Simulation summary

Calculations on a substitutional H impurity at the Se site in sphalerite zinc selenide (charge +1, H relaxed off the site, no free-carrier scattering, 1e20 defects/cm³) with r2SCAN + T-matrix and Boltzmann transport (remark: this method missed its lab check on dopants that give free carriers; the defect's scattering is probably a little low) yield a lattice thermal conductivity reduction at 300 K of 46 % and an additional thermal resistivity at 300 K of 47 m K/kW.
Calculations on wurtzite AlN with 25% Sr and 25% Sn on the cation sublattice (stress-free, one quasi-random Al24Sr12Sn12N48 cell) with r2SCAN (remark: the gap is narrow, which makes responses unsure) yield a basal-plane static dielectric constant at fixed strain of 11.89 and an ε33^S (static) of 13.93.
With HSE06 + one-dimensional multiphonon theory, we obtain for a substitutional F impurity at the O site in α-beryllium oxide (net spin 1 μB at charge -2 and 0 μB at charge -3, in a metastable form at charge -3) (remark: one charge is never the lowest (negative U); the repulsion is overstated; such values missed their lab check badly, and real capture can be far faster) a direct multiphonon electron capture cross-section at 300 K, charge state -2 of 2.3e-24 cm², a direct multiphonon electron capture cross-section at 450 K, charge state -2 of 9.6e-23 cm² and an electron capture coefficient Cn at 300 K by direct multiphonon capture, initial charge state -2 of 3.5e-17 cm³/s.
Calculations on a complex of a substitutional Ta impurity at the Hf site and a N interstitial in monoclinic hafnium oxide (in its lowest form at each charge) with DD-r2SCAN (remark: not checked against measurements) yield an Ω_rel at q = 0 of 4.9 Å^3, a biaxial strain coefficient of the formation energy, (001) plane, tensile strain positive, charge state q = 0 of 86 meV/% and a formation energy change per unit tensile strain under [100] uniaxial stress, defect charge 0 of -27 meV/%.
With r2SCAN, we obtain for As on Te's site next to P on Te's site in zinc-blende CdTe (space group F-43m) (charge +2, C1 symmetry, atom: the defect's P, with 1 As and 3 Cd as neighbours) (remark: the defect has a further local mode, which wasn't calculated) an Einstein wavenumber ν̃_E in the stiffest direction with the remaining atoms held fixed of 304 cm⁻¹, a single-atom vibrational frequency along the axis of intermediate stiffness with all other atoms frozen of 285 cm⁻¹ and an Einstein-oscillator wavenumber ν̃_E for one atom vibrating along its axis of smallest force constant in an otherwise rigid lattice of 260 cm⁻¹.
Calculations on the band of the symmetric C-H stretch of CH3 bonded to Al (one mode per cell) at the reacting site after the step AlMe2(OiPr) → AlMe(OiPr)* + Me* on Ru(0001) with no preadsorbed species (1.0 nm² cell) with r2SCAN+rVV10 (remark: such values missed their lab check in r2SCAN+rVV10; the product may have lower forms) yield a harmonic wavenumber of 2996 cm⁻¹, a ν_anh (Morse estimate) of 2866 cm⁻¹ and a harmonic wavenumber after deuteration (H → D) of 2149 cm⁻¹.
With r2SCAN+rVV10, we obtain for 2H-WS2 (P63/mmc) with Te on 1% of the S sites (3.7×10²⁰ cm⁻³) (bulk layered crystal, periodic array of neutral dopants, at the undoped r2SCAN+rVV10 lattice, site symmetry 3m) (remark: not checked against measurements) an average Te nearest-neighbor distance of 2.692 angstrom, a displacement Δr of Te relative to the host lattice site of 0.37 angstrom and an average bond length of the replaced host atom before doping of 2.409 angstrom.
With r2SCAN, we obtain for Ni on Y's site in cubic Y2O3 (space group Ia-3) (on the Y site with 6 O neighbours at a mean 2.28 Å, net spin 2 μB at charge -1 and 1 μB at charge -2, in a metastable form at charge -1) (remark: this method missed its lab check) a (−/2−) double acceptor level above the valence band of 3.59 eV and a (−/2−) double acceptor level below the conduction band of 1.08 eV.